Calculated properties

Compound & System & Functional & Remark & Result \\
\hline
CHNH(ads) → HCN(ads) + H(ads) on the W(110) surface & - & optB88-vdW//rev-vdW-DF2 & not checked against measurements & ΔE of reaction with adsorbates at infinite separation -0.76 eV \\
the reaction NH3* + F* → NH2* + HF* on Si-terminated C49-TiSi2(021) (axes a < c < b) & - & r2SCAN+rVV10//rev-vdW-DF2 & not checked against measurements & ΔE of reaction with adsorbates at infinite separation 0.51 eV \\
Si(100)-(2×1) slab fully F-capped at the dimers, one F per dimer atom & etch step (*Si)2GeF2 → the surface without it + GeF2(g) (GeF2 leaving; once the site has reacted with 1 F2; Ge in place of the reacting Si atom), surface unit cell of 1.18 nm² & rev-vdW-DF2//r2SCAN+rVV10 & r2SCAN+rVV10 missed its lab check on desorption & energy change of reaction through to fully separated products 1.75 eV; ΔE_des of the gaseous product 0.43 eV \\
the reaction Al(N(CH3)2)3Cl* → Al(N(CH3)2)3* + Cl* on Al-terminated θ-CuAl2(001) & - & optB88-vdW//rev-vdW-DF2 & this method puts whole depositions too far uphill & ΔE of reaction with adsorbates at infinite separation 0.32 eV \\
amorphous Si₃N₄, surface groups: 4.3 NH₂/nm² + 4.3 NH/nm² & reaction [CH3O3S]* + HfCp(NMe2)3 → NMe2* + [CH3O3S]Hf(C5H5)(NMe2)2 (HfCp(NMe2)3 = (cyclopentadienyl)tris(dimethylamido)hafnium) at a full inhibitor layer of methanesulfonic acid (bound by MeSO3H + NH2* → CH3SO3* + NH3; 3.4 per nm²), less one molecule per cell,, 1.16 nm² surface unit cell & HSE06-D3(BJ)//r2SCAN+rVV10 & not checked against measurements; its edge-sharing tetrahedra may be unusually reactive; one patch of a glass that a learned potential made; the slab has a lower form & ΔE_rxn (separated reactants → adsorbed products) -1.09 eV; overall reaction energy, separated reactants to separated products -0.36 eV \\
α-cristobalite SiO2(101) with 4.9 single silanols per nm² & reaction O-SiH(NMe2)2* + OH → O-Si(NMe2)2(OH)* + H (ligand's substitution by a radical; following O-H* + SiH(NMe2)3 → O-SiH(NMe2)2* + HNMe2; the grafted Si is bonded to one O of the surface), 1.63 nm² cell & r2SCAN+rVV10 & not checked against measurements & reaction energy ΔE, separated reactants → separated products -1.61 eV; best-site reaction energy including product desorption, from separated reactants to separated products (best of the sites found) -1.91 eV; reaction energy from separated reactants to adsorbed products, before desorption -1.80 eV; energy of desorption of the gaseous product 0.19 eV \\
the reaction COOH* → COH* + O* on Ru(10-11) & - & r2SCAN+rVV10//rev-vdW-DF2 & not checked against measurements & ΔE of reaction with adsorbates at infinite separation -1.06 eV \\
GaN(0001), with three F for every four top Ga atoms & etch step *GaF2 + HCl(g) → *GaF2-Cl + H (on 1 N) (HCl splitting its H-Cl bond), surface unit cell of 1.05 nm² & ωB97M-V//r2SCAN+rVV10 & not checked against measurements; other bonds change too; the polar slab has an unscreened field & reaction energy with the separated reactants as the zero of energy -0.90 eV \\
surface step SiHOC(CH₃)(CHC(CH₃)(O))* → SiOC(CH₃)(CHC(CH₃)(O))* + H* on the Si-terminated NiSi₂(111) surface & - & rev-vdW-DF2 & not checked against measurements & ΔE of reaction with adsorbates at infinite separation 0.17 eV \\
clean (100)-oriented TiN surface & reaction AlHMe2 → C2H6Al* + H* (by C-H scission, with the H going to the surface's N; AlHMe2 = hydridodimethylaluminium), 1.16 nm² surface unit cell & optB88-vdW//r2SCAN+rVV10 & not checked against measurements & ΔE_rxn (separated reactants → adsorbed products) -0.85 eV \\
CHCHCHCHCHC(ads) → CCHCHCHCHC(ads) + H(ads) on the Rh(111) surface & - & r2SCAN+rVV10//rev-vdW-DF2 & not checked against measurements; the slab's lower magnetic state isn't used & ΔE of reaction with adsorbates at infinite separation -0.24 eV \\
dissociation of adsorbed NH₃ into adsorbed NH₂ and H on the Hf/N-terminated HfN(100) surface & - & r2SCAN+rVV10//rev-vdW-DF2 & not checked against measurements; the program warned about an electronic state & ΔE of reaction with adsorbates at infinite separation -0.74 eV \\
dissociation of adsorbed SiH₂F into adsorbed SiH₂ and F on the Ni/Si-terminated NiSi(111) surface & - & RPBE//rev-vdW-DF2 & not checked against measurements & ΔE of reaction with adsorbates at infinite separation -0.46 eV \\
surface step cyclo[CH(SiH₂)CHCHCHCH]* → cyclo[CH(SiH)CHCHCHCH]* + H* on the Ru/Si-terminated CsCl-type RuSi(110) surface & - & optB88-vdW//rev-vdW-DF2 & not checked against measurements & ΔE of reaction with adsorbates at infinite separation 0.19 eV \\
reaction Ti(C2H5)CpCl2* → TiCpCl2* + C2H5* on Al-terminated Al3Ti(110) & - & optB88-vdW//rev-vdW-DF2 & this method puts whole depositions too far uphill; a bond is so stretched that an adsorbate may be little more than its pieces & ΔE of reaction with adsorbates at infinite separation -0.66 eV \\
NHNH(ads) → NHN(ads) + H(ads) on the Cu(111) surface & - & RPBE//rev-vdW-DF2 & not checked against measurements & ΔE of reaction with adsorbates at infinite separation 0.18 eV \\
reaction Mo(acac)* + O* → Mo(CH3C(O)CC(CH3)O)* + OH* on Mo(110) & acac: acetylacetonate & optB88-vdW//rev-vdW-DF2 & this method puts whole depositions too far uphill & ΔE of reaction with adsorbates at infinite separation 0.74 eV \\
CH₃CH(CH₂)NC(CH₃)NCH(CH₃)CH₃(ads) → CH₃CH(CH)NC(CH₃)NCH(CH₃)CH₃(ads) + H(ads) on the Co(0001) surface & - & optB88-vdW//rev-vdW-DF2 & not checked against measurements & ΔE of reaction with adsorbates at infinite separation -0.08 eV \\
TaF₅* → TaF₄* + F* on the Al-terminated Al₃Ta(110) surface & - & optB88-vdW//rev-vdW-DF2 & this method puts whole depositions too far uphill & ΔE of reaction with adsorbates at infinite separation -0.10 eV \\
hydrogen-covered AlN(0001) & reaction GaCl3(g) + H* → GaCl2* + HCl(g) (exchange with a surface group; the molecule's Cl atom bonds to the surface group's H atom, and the rest of the molecule stays on the surface) at a surface Al atom, θ(H) = 3/4, in-plane cell area 1.00 nm² & ωB97M-V//r2SCAN+rVV10 & not checked against measurements; other bonds change too & reaction energy ΔE, separated reactants → separated products -1.57 eV; reaction energy from separated reactants to adsorbed products, before desorption -1.75 eV; energy of desorption of the gaseous product 0.18 eV \\
the reaction Ta(HN(CH3)2)(N(CH3)2)4N* → Ta(N(CH3)2)4N* + HN(CH3)2* on N-terminated ε-TaN(10-11) & - & optB88-vdW//rev-vdW-DF2 & this method puts whole depositions too far uphill & ΔE of reaction with adsorbates at infinite separation -2.67 eV \\
non-crystalline Ta₂O₅ with 4.7 surface OH groups per square nanometer & reaction Mo(PhEt)2 → Mo(PhEt)* + PhEt (Mo(PhEt)2 = bis(ethylbenzene)molybdenum), 1.27 nm² surface unit cell & r2SCAN+rVV10 & not checked against measurements; one patch of a glass that a learned potential made; the slab has a lower form & overall reaction energy, separated reactants to separated products 0.17 eV \\
low-k organosilicate glass (SiCOH) with a 1:1 CH3:Si ratio (Si₂₂C₂₂O₃₃H₆₆ supercell) & reaction Si-O + HBr → Si-Br + H-O of one molecule with one Si-O bond, site-averaged over 3 representative bonds & PBE0-D3(BJ) on r2SCAN+rVV10 geometries & the same calculation in r2SCAN+rVV10 missed its lab check on reaction energies; the glass is a bond-switching model & Δ_rE relative to the infinitely separated molecule and glass, negative if exoergic 0.42 eV \\
the reaction CH3NCH* → CH3N* + CH* on Al/Co-terminated CoAl(110) & - & rev-vdW-DF2 & not checked against measurements & ΔE of reaction with adsorbates at infinite separation -0.17 eV \\
SiH₃I* → SiH₂I* + H* on the Si-terminated CoSi₂(111) surface & - & rev-vdW-DF2 & not checked against measurements & ΔE of reaction with adsorbates at infinite separation -1.11 eV \\
reaction Mo((CH3)3CN)(NH2)* → Mo((CH3)3CN)* + NH2* on Mo/N-terminated β-Mo2N(001) & - & optB88-vdW//rev-vdW-DF2 & this method puts whole depositions too far uphill; the program warned about an electronic state & ΔE of reaction with adsorbates at infinite separation 1.13 eV \\
non-crystalline Al₂O₃ with 7.2 surface OH groups per square nanometer & reaction Mo(CO)6 → Mo(CO)5* + CO at a full inhibitor layer of acetylacetone (enol) (bound by Hacac + OH* → C5H7O2* + H2O; 3.6 per nm²), 1.11 nm² surface unit cell & optB88-vdW//r2SCAN+rVV10 & not checked against measurements; a surface atom is drawn up, over an unknown barrier; one patch of a glass that a learned potential made; the slab has a lower form & ΔE_rxn (separated reactants → adsorbed products) 1.01 eV; overall reaction energy, separated reactants to separated products 1.03 eV \\
bond scission in Si₂H₆* yielding SiH₃SiH₂* + H* on hexagonal MoSi₂(101̄1) terminated by Si atoms & - & RPBE//rev-vdW-DF2 & not checked against measurements; a bond is so stretched that an adsorbate may be little more than its pieces & ΔE of reaction with adsorbates at infinite separation -0.65 eV \\
SrTiO₃(001) (tetragonal phase, SrO termination, no adsorbates) & etch step CHF3(g) → CHF2 (on 1 O and 2 Sr) + F (on 4 Sr and 1 Ti) (CHF3 breaking its C-F bond), surface unit cell of 1.21 nm² & rev-vdW-DF2//r2SCAN+rVV10 & not checked against measurements & reaction energy with the separated reactants as the zero of energy -3.04 eV \\
dissociation of adsorbed NH₂ into adsorbed NH and H on the Co/Si-terminated CoSi(100) surface & - & r2SCAN+rVV10//rev-vdW-DF2 & not checked against measurements; the energy of spin polarization is rev-vdW-DF2's; the slab's lower magnetic state isn't used & ΔE of reaction with adsorbates at infinite separation 0.67 eV \\
native oxide of tungsten, modeled as amorphous WO₃ with 4.1 OH per nm² & reaction O-H* + Ru(EtCp)(NC4H4) → O-Ru(EtCp)* + pyrrole (Ru(EtCp)(NC4H4) = (ethylcyclopentadienyl)(pyrrolyl)ruthenium), 1.46 nm² surface unit cell & r2SCAN+rVV10 & not checked against measurements; one patch of a glass that a learned potential made & ΔE_rxn (separated reactants → adsorbed products) -1.14 eV; overall reaction energy, separated reactants to separated products -0.24 eV; energy required to desorb the gaseous product 0.90 eV \\
surface reaction AlH(CH₃)Br* → AlH(CH₃)* + Br* on the Al-terminated γ-TiAl(110) surface & - & optB88-vdW//rev-vdW-DF2 & this method puts whole depositions too far uphill & ΔE of reaction with adsorbates at infinite separation 0.13 eV \\